Simulation summary

With HSE06, we obtain for Li6Ba4TaNbN8 [C2] a mean distance from Ta to its 4 nearest neighbours of 1.948 Å and a mean distance from Nb to its 4 nearest neighbours of 1.943 Å.